| compound | case | theory | remark | result |
|---|---|---|---|---|
| bare Co(0001) | ordered monolayer of the amine C18H39N (R-NH2 → RNH2*, R = octadecyl), 3.81 molecules per nm², 1 per cell | rev-vdW-DF2 | - | number of gauche bonds in the tails 0 per cell; mean number of bonds to the surface 1 per molecule; bond length from the molecule's N to the surface's Co 2.12 Å |
| bare (001)-oriented monoclinic HfO2 surface | ordered monolayer of the phosphonic acid C18H39O3P (R-PO(OH)2 → RPO3H* + H*, R = octadecyl, H* on a surface anion), 3.79 molecules per nm², 1 per cell | rev-vdW-DF2 | - | number of gauche bonds in the tails 0 per cell; mean number of bonds to the surface 3 per molecule; mean bond length from the molecule's O to the surface's Hf 2.29 Å |
| clean copper (111) surface | ordered monolayer of the carboxylic acid C12H22O2 (R-COOH → RCOO* + ½ H2, R = undec-10-enyl), 4.55 molecules per nm², 1 per cell | rev-vdW-DF2 | - | number of gauche bonds in the tails 0 per cell; mean number of bonds to the surface 2 per molecule; mean bond length from the molecule's O to the surface's Cu 1.99 Å |
| bare anatase TiO2(101) slab | ordered monolayer of the carboxylic acid C13H26O2 (R-COOH → RCOO* + H*, R = dodecyl, H* on a surface anion), 5.17 molecules per nm², 2 per cell | rev-vdW-DF2 | - | number of gauche bonds in the tails 0 per cell; mean number of bonds to the surface 1 per molecule; mean bond length from the molecule's O to the surface's Ti 1.96 Å |
| clean tungsten (110) surface | ordered monolayer of the amine C18H39N (R-NH2 → RNH2*, R = octadecyl), 4.72 molecules per nm², 1 per cell | rev-vdW-DF2 | - | number of gauche bonds in the tails 0 per cell; mean number of bonds to the surface 1 per molecule; bond length from the molecule's N to the surface's W 2.33 Å |
| clean ruthenium (0001) surface | ordered monolayer of the phosphonic acid C12H24F3O3P (R-PO(OH)2 → RPO3H* + ½ H2, R = 12,12,12-trifluorododecyl), 3.17 molecules per nm², 1 per cell | rev-vdW-DF2 | - | number of gauche bonds in the tails 0 per cell; mean number of bonds to the surface 3 per molecule; mean bond length from the molecule's O to the surface's Ru 2.29 Å |
| clean molybdenum (110) surface | ordered monolayer of the phosphonic acid C4H11O3P (R-PO(OH)2 → RPO3* + H2, R = butyl), 4.09 molecules per nm², 2 per cell | rev-vdW-DF2 | - | number of gauche bonds in the tails 0 per cell; mean number of bonds to the surface 3.5 per molecule; mean bond length from the molecule's O to the surface's Mo 2.13 Å |
| adsorbate-free Cu2O(111) | ordered monolayer of the amine C8H19N (R-NH2 → RNH2*, R = octyl), 4.84 molecules per nm², 3 per cell | rev-vdW-DF2 | a non-stoichiometric surface may be more stable; not every molecule is bonded to the surface; includes a rearrangement of the surface | number of gauche bonds in the tails 0 per cell; mean number of bonds to the surface 0.67 per molecule; mean bond length from the molecule's N to the surface's Cu 1.92 Å |